First-principles data

At the r2SCAN+rVV10 level, a surface Al atom (bonded to 6 Ru and 3 Al, and to Ru of the adsorbate; 0.1 Å above the adsorbate-free surface's top heavy atom) beside intact adsorbed Ru(EtCp)2 on bare RuAl(110) (coverage 1.00 per nm²) (remark: partly dissociated, with a bond stretched by over 18%; at best metastable, as a reacted form is lower) shows a shortest Al–Ru bond of 2.57 Å, a distance from Al to its farthest bonded Ru neighbor of 2.65 Å, a minimum bond distance r_min(Al–Al) of 2.96 Å, a max. Al-Al bond distance of 2.99 Å and a bond length between surface Al and adsorbate Ru of 2.71 Å.